{"formula": "a-InGaZnO4 obtained at a quenching rate of 3 K ps⁻¹", "case": "In atom (neighbours O at 2.06, 2.10, 2.11 and 2.13 Å; nearest metal Zn at 3.21 Å; 4.26 Å from the defect) at an O vacancy (charge +1; the missing O was bonded to 1 Ga and 2 Zn; nearest metals Ga at 1.5 Å, Zn at 2.0 Å, Zn at 2.0 Å, Ga at 2.9 Å and Ga at 3.0 Å)", "xc": "LAK on r²SCAN geometries", "remark": "a learned potential made the glass; this form is never the stable one in HSE06", "site-projected s spin magnetisation (PAW sphere) [electrons]": 0.005, "p component of the local spin magnetization in the PAW sphere [electrons]": 0.001, "d-projected spin population within the atomic PAW sphere [electrons]": 0.001}